the GeH3Cl structure was studied in VASP (PBE-TS), where its molar volume equals 48.0 cm³/mol and its calculated density equals 2.32 g/cm^3.